| formula | symmetry | case | functional | result |
|---|---|---|---|---|
| rock-salt manganous sulfide | - | constrained to the CdS lattice | DFT-PBEsol | net magnetization 2.45 μ_B/atom |
| Cl10CoCs6Zn | I-42m | - | PET-OMat-S (machine-learned potential) | bulk modulus 11 GPa |
| In3O6Y | R3 | - | DFT-PBE | calculated density 6.442 g/cm³; ⟨d_NN⟩ 2.166 angstrom; lattice parameter a 5.628 angstrom; c lattice constant 14.93 angstrom; ⟨d_NN⟩ (In site, 6-fold coordination) 2.228 angstrom |
| Ru3Ta | Pm-3m | - | DFT-PBE | volume per atom 14.8 Å³ per atom |
| VReS2Te2 | Pm | on the lattice of MoReS2Te2 | PBE+D3(BJ) | ⟨d_NN⟩ 2.461 angstrom; ⟨d_NN⟩ (V site, 6-fold coordination) 2.519 angstrom |
| zinc silicon nitride | R3m | - | DFT-PBE | harmonic mean of the directional hole effective masses 0.530 m0 |
| LaLu5Al2O12 | Cm | - | DFT-PBEsol | enthalpy of formation -3.47 eV atom⁻¹ |
| Cd2Hg2S2SeTe | Pm | uniaxial [001] strain of +2.4% | Stillinger-Weber (force field) | strain-induced change in total energy 3.358 meV per atom; tension-positive uniaxial stress 1.628 GPa |
| CGe3Pb3Sn | Cm | - | DFT-PBE | volume per atom 28.3 Å³ per atom |
| chalcopyrite cadmium silicon diarsenide | I-42d | - | PBE+D3(BJ) | volume per atom 23.8 Å³ per atom |
| KRbSbV | Pbcm | - | DFT-PBE | net magnetization 0.00 μ_B/atom |
| InLiSeTe | I212121 | +1.5% (001) biaxial strain, out-of-plane dimension fixed | AM05 | electron effective mass 0.21 m0 |